Calculated properties

Mg4Pd3In (P4/mmm), Al substituting for Mg, 1 in 16 by MACE-MPA-0 (machine-learned potential) -> substitutional energy -0.14 eV
Y7Ga3N2 (P2/m), Al substituting for Ga (16-fold site), 1 in 6 by PET-MAD-S 1.6 (machine-learned potential) -> substitutional energy 0.08 eV